Computed values

HSE06, on the structure from r2SCAN, of the electrons alone, at long wavelengths run on VO in Pmmn finished: linear birefringence = 0.122, optical refractive index = 2.399